crystal; symmetry; system; functional; remark; result
amorphous-phase InGaZnO4; -; O atom (bonded to 3 In and 1 Ga at 1.96 to 2.28 Å), melt-quench model no. 4, without defects; r2SCAN; "such values missed their lab check; a learned potential made the glass; the sign means little, as η is near 1"; "nuclear quadrupole coupling constant C_Q of ¹⁷O -1.73 MHz; quadrupole asymmetry parameter η 0.91"
alpha-quartz SiO2; P3221; pair made of a H interstitial and a missing Si atom, charge -2, spin 1/2, about C1 symmetry, nucleus: O with 1 Si at 1.64 Å, with the most spin; HSE06; -; "¹⁷O principal hyperfine coupling constant (smallest in magnitude) 88.4 MHz; intermediate-magnitude principal value of the ¹⁷O hyperfine tensor 91.4 MHz; ¹⁷O A-tensor eigenvalue of largest magnitude -316 MHz; core contribution to the ¹⁷O Fermi contact term 115 MHz"